formula & space group & system & theory & remark & result \\
\hline
4Hb-TaSe2 & - & Ni incorporated on the Ta sublattice (Ni_Ta) (site 2 of 2), site fraction 1/12 & r²SCAN+rVV10 & doubtful: the cells may be in different spin or electronic states, so their differences needn't come from the stated change & ΔE_sub 2.7 eV \\
CeH2P2O6 & P-3m1 & 2D sheet, 3 layers thick & PBEsol & - & computed minimum direct band gap 1.638 eV \\